DFT results

When P on Si's site with added H near the interface of nitrided SiO2 on 4H-SiC(11-20) (2.2 Å into the 4H-SiC from interface 1) is calculated with HSE (remark: one site in one model; a metastable level; its depth differs with its charge; this method missed its lab check), the transition level above valence band of 4H-SiC (+2/+1) is 2.64 eV and the transition level above valence band of 4H-SiC (+1/0) is 1.79 eV.